Calculated properties

| compound | space group | system | method | remark | result |
|---|---|---|---|---|---|
| tetragonal rutile SnO2 | - | N-on-O substitution (N_O), net spin 2 μB at charge +1 and 1 μB at charge 0 | r2SCAN | one charge is never the lowest (negative U); one charge would lose its carrier to a band | mass-weighted atomic displacement between the relaxed +1 and 0 charge states 2.04 amu^½ Å; maximum atomic displacement between charge states +1 and 0 0.11 angstrom |
| GaN(0001), with three Cl for every four top Ga atoms | - | one impact of a neutral 15 eV Ar atom, incident along the normal, aimed at a point 0.1 Å from the middle of the widest gap between the top atoms, on a line that passes 0.89 Å from Ga 0.1 Å below the top and 0.96 Å from N 0.7 Å below the top, slab at 0 K, depths below the host's highest atom, negative above it | r2SCAN molecular dynamics | one trajectory, not a mean | Ek(projectile) at t = 1.3 fs 15.03 eV; Ek(projectile) at t = 8.9 fs 14.92 eV; Ek(projectile) at t = 16.6 fs 14.24 eV; Ek(projectile) at t = 24.7 fs 12.26 eV; Ek(projectile) at t = 33.5 fs 9.61 eV; Ek(projectile) at t = 43.6 fs 7.26 eV |
| gallium zinc oxide (amorphous, 1 Ga per 1 Zn) | - | O atom (neighbours Zn at 1.88 Å (which has 4 O), Ga at 1.92 Å (5 O), Zn at 1.95 Å (4 O); 2.62 Å from the defect) at interstitial H (charge -1; as H on metal; nearest metals Ga at 1.5 Å, Zn at 2.8 Å, Zn at 2.9 Å, Ga at 3.1 Å and Ga at 3.2 Å) | r2SCAN | not checked against measurements; a learned potential made the glass; usually not the lowest form at this charge; without the cell's charged background, about 0.2 eV higher per unit of positive charge; with the core hole its sign may differ | ΔEB(O 1s, initial state) with respect to the pristine-film O average -0.71 eV; change in the atom's initial-state O 1s binding energy on introducing the defect -0.92 eV |
| amorphous 1:3:6 indium-gallium-zinc oxide | - | O atom (neighbours Zn at 1.93 Å (which has 2 O), Zn at 1.95 Å (4 O), Zn at 1.98 Å (4 O), Zn at 2.04 Å (4 O); 2.88 Å from the defect) at an O vacancy holding one H (charge -1; as H on metal; the missing O was bonded to 1 Ga and 3 Zn; nearest metals Zn at 1.5 Å, Ga at 1.7 Å, Zn at 2.0 Å, Zn at 2.3 Å and Ga at 3.4 Å) | LAK on r2SCAN geometries | such values missed their lab check; a learned potential made the glass; metals trap two of the electrons, and in HSE06 such forms are almost never as stable as charge +1 | C_Q(¹⁷O) -2.45 MHz; asymmetry parameter η of the electric field gradient tensor 0.67 |
| β-Si3N4(0001) terminated with 6.0 NH2 and 6.0 NH groups per nm² | - | reaction N-SiH(NMe2)2* + NH2 → N-SiH(NH2)(NMe2)* + NMe2 (ligand's substitution by a radical; following N-H* + SiH(NMe2)3 → N-SiH(NMe2)2* + HNMe2; the grafted Si is bonded to one NH of the surface), 1.50 nm² cell | RPBE//r2SCAN+rVV10 | not checked against measurements; a barrierless path may exist; an electron probably moves on adsorption; the surface has already gained unpaired spins | activation energy from the adsorbed state 0.45 eV |
| additional B atom in a-TaN | - | in one cell, at the most stable site, with nearby atoms Ta 2.13, Ta 2.14, Ta 2.20, Ta 2.27, Ta 2.31, Ta 2.42 Å away | r2SCAN | a most stable site has a host atom moved to another place, and a lower one may have been missed; a learned potential made the glass | Bader charge on B -1.67 e; rough estimate of the partial volume of boron 6.6 Å3; largest displacement magnitude among host atoms (on N) 3.80 angstrom |
| silicon vacancy close to the interface between a SiO2 overlayer and 4H-SiC(1-100) | - | 5.5 Å into the 4H-SiC from interface 1, at a site bonded to 4 C | HSE06 | one site in one model; the defect moves or rebonds away from this site; this method missed its lab check; includes rebonding | vertical charge transition level (charge 0 to -1) above the valence-band maximum of 4H-SiC 3.13 eV; relaxation energy after the vertical transition from charge 0 to -1 0.86 eV; vertical charge transition level (charge -1 to 0) above the valence-band maximum of 4H-SiC 1.08 eV; relaxation energy after the vertical transition from charge -1 to 0 1.19 eV; ΔQ between the relaxed geometries of charge states 0 and -1 9.6 amu^½ Å |
| AlH(CH3)2(g) + CH3C(O)OH(g) → AlH(CH3C(O)O)(CH3)(g) + CH4(g) | - | - | ωB97M-V//ωB97X-D3(BJ) | - | quantum tunnelling correction factor at 100 °C from the Eckart model for the highest transition state 1; quantum tunnelling correction factor at 200 °C from the Eckart model for the highest transition state 1; quantum tunnelling correction factor at 300 °C from the Eckart model for the highest transition state 1; quantum tunnelling correction factor at 400 °C from the Eckart model for the highest transition state 1 |
| 4H-SiC | - | defect pair of a vanadium-on-Si substitution and a P-on-Si substitution, 4H polytype, charge +1, spin 1/2, on the quasi-cubic site of Si and the quasi-cubic site of Si, about C1 symmetry, nucleus: Si with 4 C at 1.87 to 1.89 Å, 3.15 Å from the atom with the most spin | PBEsol on HSE06 geometries | - | net spin within the atom's Voronoi cell 0.012 electrons |
| amorphous Ta2O5 with 4.7 OH/nm² | - | reaction O-H* + Zr(NEtMe)4 → O-Zr(NEtMe)3* + HNEtMe (first ligand exchange), 1.27 nm² cell | r2SCAN+rVV10 | this method missed its lab check on barriers; no saddle was found; one patch of a glass that a learned potential made | Ea (relative to the path's starting point) 0.00 eV |
| V_As with H added near the fully strained In0.5Ga0.5As/InP(001) interface | - | 0.8 Å into the In0.5Ga0.5As from interface 1 | HISS | one site in one model; one charge is only metastable; the same calculation in HSE06 missed its lab check | trap energy ET − EV for the 0/-1 transition, with respect to the In0.5Ga0.5As valence band 1.09 eV; trap energy ET − EV for the -1/-2 transition, with respect to the In0.5Ga0.5As valence band 1.28 eV |
| PtSSe (Se/Pt/S, bottom to top) atop monolayer HfS2, AbC BaC stacking | - | sites lettered from the bottom, anions in capitals, strained to a common lattice | LDA | not checked against measurements | energy difference relative to the AbC AcB stacking configuration 24.99 meV per unit cell; interlayer distance between facing atomic planes 2.977 angstrom; potential step ΔV (upper minus lower vacuum) -801.4 mV; interlayer shear frequency ωS in the rigid-layer model 10.5 cm⁻¹; layer-breathing mode (LBM) frequency for rigid layers 27.3 cm⁻¹ |
| non-crystalline Ga2O3 | - | O atom (neighbours Ga at 1.82 Å (which has 5 O), Ga at 1.92 Å (5 O), Ga at 1.98 Å (5 O); 2.2 Å from the defect) at an O vacancy (charge 0; the missing O was bonded to 3 Ga; nearest metals Ga at 1.4 Å, Ga at 1.5 Å, Ga at 2.8 Å, Ga at 3.2 Å and Ga at 3.3 Å), 1 eV broadening, energy scale calibrated to ZnO's measured peak | r2SCAN with half a core hole | not checked against measurements; a learned potential made the glass | O K-edge absorption cross section at the 1st of 3 peaks 1.48 Mb; peak absorption cross section at the oxygen K edge (2nd peak out of 3) 0.86 Mb; maximum cross-section of the 3rd of 3 peaks in the O K-edge absorption spectrum 0.91 Mb |
| m-HfO2 | - | vacancy–Ba complex (V_O–Ba_Hf), charge -3, spin 1/2, on the O site with 3 Hf at a mean 2.08 Å, about C1 symmetry, nucleus: Hf with 7 O at 2.05 to 2.24 Å, 3.49 Å from the atom with the most spin | PBEsol on HSE06 geometries | hardly checked against measurements for such a metal; the orbital term is left out, and may be large; the isotropic part lacks core polarization | ¹⁷⁷Hf isotropic hyperfine parameter a_iso 11.0 MHz; axial part (A∥ − A_iso)/2 of the ¹⁷⁷Hf hyperfine tensor 0.48 MHz |
| Si-site vacancy close to the SiO2/Si0.25Ge0.75(001) interface with relaxed Si0.25Ge0.75 | - | 0.2 Å into the amorphous SiO2 from interface 1, at a site bonded to 2 O + 2 Si | HISS | one site in one model; the defect moves or rebonds away from this site; includes a wider rearrangement of the stack; not converged with the cell's size; the same calculation in HSE06 missed its lab check | effective Hubbard correlation energy U of the defect at charge -1 -0.05 eV |
| indium gallium oxide (amorphous, 2 In per 1 Ga) | - | Ga atom (bonded to 6 O; 3.61 Å from the defect) at interstitial H (charge +1; as a hydroxyl; nearest metals In at 2.4 Å, In at 2.4 Å, In at 3.0 Å, Ga at 3.1 Å and Ga at 3.1 Å) | r2SCAN | not checked against measurements; a learned potential made the glass; without the cell's charged background, about 0.2 eV higher per unit of positive charge; with the core hole its sign may differ | ΔEB(Ga 1s, initial state) with respect to the pristine-film Ga average -0.19 eV; change in the atom's initial-state Ga 1s binding energy on introducing the defect 0.11 eV |
| reaction H2* + Cl* → HCl* + H* on Al-terminated Al3Ti(110) precovered with 11.4 Cl per nm² | - | 1.4 nm² cell | RPBE//rev-vdW-DF2 | not checked against measurements; the surface itself rearranges; an adsorbed state may be short-lived; the layer rearranges into a lower form than its reference; the layer has a lower arrangement that the search missed; may include a further rebuilding of the surface | reaction energy for separately adsorbed reactants and products -0.09 eV |
| orthorhombic Hf0.5Zr0.5O2(100) on amorphous SiO2 | - | Si atom (bonded to 3 O at 1.63 to 1.64 Å and 1 Si at 2.33 Å; 1.3 Å from the defect's centre; 5.2 Å into the amorphous SiO2 from the interface) at an O vacancy (charge 0; 5.8 Å into the amorphous SiO2 from the interface) in a stack | HSE06 | one small model of the interface; the alloy is an ordered stand-in | ground-state IAO charge of Si 1.37 e |
| Ga dangling bond (backed by three As) with added OH near the interface of HfO2 on GaAs(110) | - | 0.9 Å into the GaAs from interface 2, the lower (110) face of GaAs against HfO2 | HSE06 | one site in one model; shallow levels aren't counted; a lower structure may be missing; the passivant also bonds to other atoms | equilibrium defect charge state across the full band gap of GaAs 0.00 e |
| H_i in a-InGaSnZnO (In:Ga:Sn:Zn = 2:1:1:2) | - | 145-atom sample no. 5 | HSE06 + transition-state theory with r2SCAN prefactors | a learned potential made the glass; the activation energy is too high, to judge by measurements on In-Ga-Zn oxides | defect diffusivity at 100 °C in charge state +1, as log10(D in cm²/s) -18.5; defect diffusivity at 200 °C in charge state +1, as log10(D in cm²/s) -14.8; defect diffusivity at 300 °C in charge state +1, as log10(D in cm²/s) -12.4; defect diffusivity at 400 °C in charge state +1, as log10(D in cm²/s) -10.7 |
| P_Si–H complex near the Si(001)/Al2O3 interface | - | 3.2 Å into the Si from interface 1, the upper (001) face of Si against Al2O3 | HSE06 | one site in one model; the passivant doesn't stay bonded at the defect | total spin magnetic moment (q = +2) 0.00 Bohr magnetons |
| clean Rh(111) single-crystal surface | - | ordered monolayer of the thiol C12H23F3S (R-SH → RS* + ½ H2, R = 12,12,12-trifluorododecyl), 4.6 molecules per nm², 2 per cell | BEEF-vdW on rev-vdW-DF2 geometries | this kind of calculation missed its lab check; such changes were mostly too negative | ΔWF upon coating 0.37 eV |
| MeOH adsorbed on zinc-blende ZnS(110), with one H2S for each top Zn, a third of them split into SH and H | - | coverage 0.82 per nm², intact | ωB97M-V//r2SCAN+rVV10 | not checked against measurements; the surface is metastable, as it has a lower form | adsorption energy (negative if bound) -0.58 eV |
| Ca2Pt2Cd | Immm | - | PBEsol + Boltzmann transport | the same calculation in r2SCAN missed its lab check | ρph along the a axis at 295 K 8.52 μΩ-cm; ρb(295 K), phonon-limited 10.7 μΩ-cm; ρc(295 K), phonon-limited 13.4 μΩ-cm; phonon-limited electrical resistivity at 295 K, averaged over directions 10.5 μΩ-cm |
| β-ZrF4(-111) | - | reaction Zr(OCH3)3* + F* → Zr vacancy + ZrF(OCH3)3(g) at a top Zr atom (originally bonded to 6 F), 1.80 nm² cell | rev-vdW-DF2//r2SCAN+rVV10 | not checked against measurements; a state may be metastable | ΔE_des of the etch product 2.53 eV |
| alpha-Al2O3 | - | Be-on-Al substitution (Be_Al), net spin 1 μB at charge 0 and 0 μB at charge -1 | HISS | from an extrapolated curve; such barriers missed their lab check, and real ones can be far lower | classical hole trapping barrier from configuration-coordinate potential energy curves, defect charge -1 before capture 0.01 eV |
| gallium zinc oxide (amorphous, 1 Ga per 5 Zn) | - | Zn atom (bonded to 4 O; 2.85 Å from the defect) at an O vacancy holding one H (charge +1; as H on metal; the missing O was bonded to 1 Ga and 3 Zn; nearest metals Zn at 1.9 Å, Ga at 2.0 Å, Zn at 2.0 Å, Zn at 2.4 Å and Zn at 3.1 Å) | r2SCAN | such values missed their lab check; a learned potential made the glass | ⁶⁷Zn quadrupolar coupling constant C_Q -27.8 MHz; asymmetry parameter η of the electric field gradient tensor 0.63 |
| Mo | Im-3m | randomly placed V atoms on Mo sites, 6.0 per 100 lattice sites | LDA on PBEsol geometries | - | N(EF) 0.53 states/(eV atom) |
| tetragonal SrTiO3 | I4/mcm | Os on Ti's site, charge 0, spin 1, about C1 symmetry, nucleus: O with 1 Ti at 1.93 Å, 1 Os at 1.99 Å and 3 Sr at 2.67 to 2.81 Å, 1.99 Å from the atom with the most spin | HSE06 | some of the distortion may be the host's own | isotropic hyperfine parameter a for ¹⁷O -0.47 MHz; axial component of the ¹⁷O hyperfine tensor, (A∥ − A_iso)/2 -3.60 MHz; ¹⁷O CQ -3.95 MHz; ηQ 0.25; net spin within the atom's Voronoi cell 0.053 electrons; PAW-sphere p spin population of the atom 0.030 electrons |
| gaseous Pt(CH3CH(CH3)O)F5 | - | - | PW6B95-D3(BJ)//ωB97X-D3(BJ) | the singlet is spin-contaminated, so the true gap may be twice this; a species has a lower, rearranged form; strong spin-orbit coupling is left out | ΔEST (singlet minus triplet) 2.2 kJ/mol |
| adsorbed BF3 on rutile TiO2(110) after chlorination to 2.6 terminal plus 2.6 bridging Cl per nm² | - | coverage 0.87 per nm², intact | RPBE-D3//r2SCAN+rVV10 | not checked against measurements; depends on the slab's thickness | adsorption energy (negative if bound) -0.09 eV |
| amorphous 1:1:2 indium-gallium-zinc oxide | - | O atom (bonded to 1 In and 3 Zn; 2.56 Å from the defect) at an O vacancy with one H 2.1 Å away (charge -1; as H on metal; the missing O was bonded to 1 Ga and 3 Zn; the metals nearest to the vacant site are Ga at 1.5 Å, Zn at 1.7 Å, Zn at 1.8 Å, Zn at 2.0 Å and Zn at 3.3 Å) | HSE06 on r2SCAN geometries | such values missed their lab check; a learned potential made the glass; it may ionize in a larger cell; metals trap two of the electrons, and in HSE06 such forms are almost never as stable as charge +1 | C_Q(¹⁷O) -2.36 MHz |